- Rh substituting for Al at the asymmetric 52.2° grain boundary (3 -4 0)/(2 -11 10) (Σ75) in CsCl-type RhAl, lowest arrangement found, 6.01 antisite atoms per nm²: DFT-r2SCAN (remark: not checked against measurements; a lower structure may exist) mean E_seg per antisite atom (vs. substitutional site in bulk RhAl, negative = bound) -0.93 eV